Computed values

We ran one-shot HSE06 on r2SCAN+rVV10 orbitals and geometries on a free-standing (001) slab of monoclinic (P21/c) ZrO2 with 6 cation layers (2×1 cell, bare, 1 Ca and 1 V_O per 54 Å² cell with Ca substituted for Zr, dopants in the middle layers) (remark: not checked against measurements; the doped film is only metastable) and found that its energy of solution per Ca ion, rock-salt CaO taken up, monoclinic ZrO2 given off is 1.120 eV per Ca.